Calculations on triclinic C11H12CuMoN2O9P2 [P-1] with r²SCAN+rVV10 yield an occupation n_2p per N atom of 3.6, a DOS-weighted average of E − E_VBM over occupied N 2p states of -5.12 eV, an occupation n_1s per H atom of 0.6, a DOS-weighted average of E − E_VBM over occupied H 1s states of -6.12 eV, an occupation n_3d per Cu atom of 9.2 and a DOS-weighted average of E − E_VBM over occupied Cu 3d states of -2.04 eV.
Calculations on Cs2MnSiO4 [Cmc21] with r²SCAN+U yield a calculated band gap of 3.19 eV.
With r2SCAN, we obtain for orthorhombic Ag5SbS4 [Immm] a splitting of the top two valence bands of 0.81 eV.
Calculations on monoclinic Ti3K4S14 [C2/c] with HSE06 yield a calculated direct gap Eg^dir of 2.24 eV and a calculated band-gap energy (incl. SOC) of 2.24 eV.
Calculations on Li2Ag2Au2InAl [P-4m2] with r2SCAN yield a mean atomic volume of 16.4 Å³ per atom.
With r2SCAN, we obtain for monoclinic Nb3TaMg2N6 [C2/m] an E_form of -1.28 eV per atom.
Calculations on orthorhombic SnPt8La2 [Amm2] with r2SCAN yield a ratio of absorption cross-section to particle volume for a small sphere suspended in water at wavelengths of 400 to 700 nm of 16 μm²/μm³ and a ratio of absorption cross-section to particle volume for a small sphere suspended in water at wavelengths of 700 to 1350 nm of 4.0 μm²/μm³.
Calculations on La2Bi2O7 [Fd-3m] with r2SCAN yield an unscreened free-carrier plasma energy ħω_p of 1.74 eV, a position of the lowest plasmon resonance of 0.94 eV, a transparency window width above the plasmon energy of 1.41 eV, a solar absorptance at zero transmittance of 80 %, a visible light transmission (VLT) through a 10 nm film of 85 % and an average interband ε₂ between 800 and 2500 nm of 0.27.
With HSE06, we obtain for tetragonal Co2CaO4 [I4_1/a] a maximum absolute site-projected moment within Co spheres of 1.77 μB.
With r2SCAN, we obtain for La2Co2SiC [Immm] a Vzz(La) of 13.6 ×10²¹ V/m², an EFG asymmetry parameter η at the La site of 0.81, an absolute value of eQV_zz/h at the lanthanum nucleus of 67.7 MHz, a highest-frequency La NQR line of 13.5 MHz, a Vzz(Co) of -4.01 ×10²¹ V/m² and an EFG asymmetry parameter η at the Co site of 0.73.
Calculations on orthorhombic Zn3Y3Ge2 [Cmcm] with r2SCAN yield a ratio of absorption cross-section to particle volume for a small sphere suspended in water at wavelengths of 400 to 700 nm of 17 μm²/μm³ and a ratio of absorption cross-section to particle volume for a small sphere suspended in water at wavelengths of 700 to 1350 nm of 6.3 μm²/μm³.
Calculations on Ba2GdAg5Se6 [C2/m] with r²SCAN+rVV10 yield an effective mass of electrons of 0.76 m₀.
With r2SCAN, we obtain for hexagonal CuDy3SiS7 [P6_3] an average net Bader charge per Dy atom of 1.98 e, an average net Bader charge per Cu atom of 0.38 e, an average net Bader charge per Si atom of 2.71 e and an average net Bader charge per S atom of -1.29 e.
Calculations on orthorhombic InBa2AsS5 [Cmc2_1] with r²SCAN+rVV10 yield a splitting of the top two valence bands of 0.30 eV.
With r2SCAN, we obtain for Mg2Ir3Zn [P63/mmc] an occupation n_5d per Ir atom of 8.3, an occupied Ir 5d band center relative to the Fermi level of -2.93 eV, an occupation n_3d per Zn atom of 9.9 and an occupied Zn 3d band center relative to the Fermi level of -7.40 eV.
With r2SCAN, we obtain for tetragonal CrMo4V5 [P4/mmm] an ε1 at 633 nm of 2.4 and an imaginary permittivity ε″ at 633 nm of 28.
With r²SCAN+U, we obtain for Ti2NbO6 [P-31m] a dE_g/dP of -6.8 meV/GPa, a calculated V(dE_g/dV) of 1.62 eV, a calculated direct-gap volume deformation potential aV of 1.47 eV, a volume scaling exponent of the magnetic moment of 0.60 and a bulk modulus under hydrostatic loading of 239 GPa.
Calculations on trigonal AgNiSb2 [P-3m1] with r2SCAN yield a width of the hyperbolic frequency range of 0.00 eV and an average interband ε₂ between 800 and 2500 nm of 30.
Calculations on monoclinic GaLaC [C2/m] with r2SCAN yield an absolute value of eQV_zz/h at the gallium nucleus of 8.99 MHz, a highest-frequency Ga NQR line of 4.50 MHz, a Vzz(C) of -5.69 ×10²¹ V/m² and an EFG asymmetry parameter η at the C site of 0.08.
With r²SCAN+rVV10, we obtain for La4IrAsSe2 [P2/m] a ratio of absorption cross-section to particle volume for a small sphere suspended in water at wavelengths of 400 to 700 nm of 8.0 μm²/μm³ and a ratio of absorption cross-section to particle volume for a small sphere suspended in water at wavelengths of 700 to 1350 nm of 7.4 μm²/μm³.
With r2SCAN, we obtain for ScRh4Ga3 [R-3m] a mean atomic volume of 14.2 Å³ per atom.
With r2SCAN, we obtain for orthorhombic Rh6NiCr2 [Fmmm] an E_form of -0.07 eV per atom.
Calculations on Hf2ZrPd9 [P4/mmm] with r2SCAN yield a ratio of absorption cross-section to particle volume for a small sphere suspended in water at wavelengths of 400 to 700 nm of 6.1 μm²/μm³ and a ratio of absorption cross-section to particle volume for a small sphere suspended in water at wavelengths of 700 to 1350 nm of 1.5 μm²/μm³.
With r2SCAN, we obtain for hexagonal PdMg5 [P-62m] a mean atomic volume of 19.4 Å³ per atom.